Compound; Symmetry; Theory; Result
SbAuNiSn; P3m1, trigonal; GGA-PBEsol; "elastic tensor component C13 76.70 GPa; elastic tensor component C33 183.8 GPa; elastic tensor component C44 40.06 GPa; Drude plasma energy ħω_p averaged over directions 5.988 eV; basal-plane Drude plasma energy ħω_p 6.514 eV; c-axis Drude plasma frequency 4.766 eV"
Sc2O2Se; P-3m1, trigonal; vdW-DF3-opt2; "elastic tensor component C13 86.98 GPa; elastic tensor component C33 233.3 GPa; elastic tensor component C44 89.32 GPa; isotropic Poisson ratio (VRH) 0.268; speed of sound (longitudinal, polycrystalline) 7.047 km/s; transverse elastic wave velocity in the polycrystal 3.970 km/s"
ordered MoS0.5Se0.5Te; R3m, rhombohedral; rVV10; "elastic tensor component C13 17.97 GPa; elastic tensor component C33 52.71 GPa; elastic tensor component C44 16.65 GPa; isotropic Poisson ratio (VRH) 0.239"
Rb2K2CdSb2; R-3m, rhombohedral; GGA-PBEsol; "elastic tensor component C13 5.25 GPa; elastic tensor component C33 30.51 GPa; elastic tensor component C44 3.41 GPa; isotropic Poisson ratio (VRH) 0.293; speed of sound (longitudinal, polycrystalline) 2.542 km/s; transverse elastic wave velocity in the polycrystal 1.376 km/s"
In4AlP3As2; R3m; GGA-PBEsol; "elastic tensor component C13 36.96 GPa; elastic tensor component C33 123.5 GPa; elastic tensor component C44 27.29 GPa; isotropic Poisson ratio (VRH) 0.291; hardness (Vickers, empirical estimate) 4.760 GPa; speed of sound (longitudinal, polycrystalline) 4.739 km/s"
ZrTeHBr; R3m, rhombohedral; rVV10; "elastic tensor component C13 11.36 GPa; elastic tensor component C33 43.15 GPa; elastic tensor component C44 8.71 GPa; isotropic Poisson ratio (VRH) 0.262"
LiYS2; P-3m1, trigonal; GGA-PBEsol; "elastic tensor component C13 9.11 GPa; elastic tensor component C33 93.94 GPa; elastic tensor component C44 15.39 GPa; isotropic Poisson ratio (VRH) 0.254; speed of sound (longitudinal, polycrystalline) 5.060 km/s; transverse elastic wave velocity in the polycrystal 2.907 km/s"
BaLa3; P4/mmm; BEEF-vdW; "elastic tensor component C13 13.72 GPa; elastic tensor component C33 32.05 GPa; elastic tensor component C44 12.56 GPa; isotropic Poisson ratio (VRH) 0.260; speed of sound (longitudinal, polycrystalline) 2.504 km/s; transverse elastic wave velocity in the polycrystal 1.425 km/s"
Rb2KAu3Bi2; R-3m, rhombohedral; HSE; "elastic tensor component C13 11.24 GPa; elastic tensor component C33 37.40 GPa; elastic tensor component C44 6.71 GPa; isotropic Poisson ratio (VRH) 0.348; speed of sound (longitudinal, polycrystalline) 1.790 km/s; transverse elastic wave velocity in the polycrystal 0.864 km/s"
Ca2BiTaO6; R-3, rhombohedral; GGA-PBEsol; "elastic tensor component C13 79.88 GPa; elastic tensor component C33 181.5 GPa; elastic tensor component C44 62.04 GPa; isotropic Poisson ratio (VRH) 0.297; speed of sound (longitudinal, polycrystalline) 5.691 km/s; transverse elastic wave velocity in the polycrystal 3.061 km/s"
HfZrIn; I4mm, tetragonal; GGA-PBEsol; "elastic tensor component C13 75.19 GPa; elastic tensor component C33 157.5 GPa; elastic tensor component C44 60.49 GPa; Drude plasma energy ħω_p averaged over directions 4.794 eV; basal-plane Drude plasma energy ħω_p 5.128 eV; c-axis Drude plasma frequency 4.044 eV"
MnSi2; P6222; GGA-PBEsol; "elastic tensor component C13 140.0 GPa; elastic tensor component C33 349.6 GPa; elastic tensor component C44 78.28 GPa; maximum atom-resolved spin moment 1.063 Bohr magnetons; isotropic Poisson ratio (VRH) 0.279; speed of sound (longitudinal, polycrystalline) 8.072 km/s"
GdSnO; P4/nmm, tetragonal; r²SCAN; "elastic tensor component C13 53.46 GPa; elastic tensor component C33 112.6 GPa; elastic tensor component C44 21.53 GPa; maximum atom-resolved spin moment 6.918 Bohr magnetons; isotropic Poisson ratio (VRH) 0.322; speed of sound (longitudinal, polycrystalline) 3.868 km/s"
LaCoNiAs2; I-4m2, tetragonal; GGA-PBEsol; "elastic tensor component C13 93.11 GPa; elastic tensor component C44 57.01 GPa; maximum atom-resolved spin moment 0.514 Bohr magnetons; isotropic Poisson ratio (VRH) 0.331; speed of sound (longitudinal, polycrystalline) 4.589 km/s; transverse elastic wave velocity in the polycrystal 2.306 km/s"
KMgTeI; P3m1, trigonal; GGA-PBEsol; "elastic tensor component C13 13.93 GPa; elastic tensor component C33 38.23 GPa; elastic tensor component C44 6.35 GPa; isotropic Poisson ratio (VRH) 0.328; speed of sound (longitudinal, polycrystalline) 3.039 km/s; transverse elastic wave velocity in the polycrystal 1.537 km/s"
CoNiCd2; P4/mmm, tetragonal; HSE; "elastic tensor component C13 106.7 GPa; elastic tensor component C33 158.6 GPa; elastic tensor component C44 92.45 GPa; isotropic Poisson ratio (VRH) 0.296; speed of sound (longitudinal, polycrystalline) 4.574 km/s; transverse elastic wave velocity in the polycrystal 2.464 km/s"